Computed values

amorphous InGaZnO<sub>4</sub>, O atom (bonded to 3 In and 1 Zn; 2.80 Å from the defect) at an O vacancy (charge +2; the missing O was bonded to 3 In and 1 Ga; nearest metals In at 2.2 Å, Ga at 2.4 Å, In at 2.4 Å, In at 2.6 Å and Ga at 3.4 Å) / r²SCAN (remark: not checked against measurements; a learned potential made the glass; without the cell's charged background, about 0.2 eV higher per unit of positive charge; with the core hole its sign may differ) / initial-state O 1s binding-energy shift (relative to its element's mean in the defect-free film): -0.02 eV / initial-state O 1s binding-energy shift (relative to the same atom without the defect): 0.49 eV